Computed values

At the DFT (r2SCAN) level, Mg5S3Se2 (space group Cm, no. 8) (+2.4% biaxial strain in the (001) plane) shows an E_strained − E_unstrained of 5.639 meV atom⁻¹ and a mean in-plane normal stress in the tension-positive convention of 1.546 GPa.

According to DFT (r2SCAN), TaPO5 (space group P4/nmm) (on the lattice of TaSbO5) (remark: without LO-TO splitting) has a maximum zone-center phonon frequency (no LO-TO splitting) of 975 cm⁻¹.